First-principles data

K₂NaO₁₂Pu₃ (R-3m)
functional: r2SCAN+U
V/N: 16.2 Å^3/atom

Pt3In2Sn (Cmcm)
functional: r²SCAN
imaginary dielectric function ε_2 (interband only) at 0.5 eV: 40
imaginary dielectric function ε_2 (interband only) at 0.75 eV: 14
imaginary dielectric function ε_2 (interband only) at 1 eV: 10
imaginary dielectric function ε_2 (interband only) at 1.25 eV: 15
imaginary dielectric function ε_2 (interband only) at 1.5 eV: 18
imaginary dielectric function ε_2 (interband only) at 2 eV: 11

H₂I₄Mn (P-1)
functional: HSE
theoretical direct band gap: 3.47 eV
bandgap calculated with spin–orbit coupling (SOC): 3.38 eV

LaMg₂Rh (Cmcm)
functional: r²SCAN
remark: metallic, and in good metals electrons carry most of the heat
K/G: 2.50
longitudinal wave velocity: 3.93 km s⁻¹
sound velocity v_T (shear mode): 2.01 km s⁻¹
v_m: 2.25 km s⁻¹
θ_D: 235 K
glass limit of κ_lat: 0.54 W m-1 K-1